Calculated properties

Q: What does WC give for a (101̄0)-oriented surface of Sc₄Rh₂CuZn (R3̄m, rhombohedral) (3.9 Å slab)?
A: The density of states within about 0.2 eV of the Fermi level is 0.851 states/eV per atom.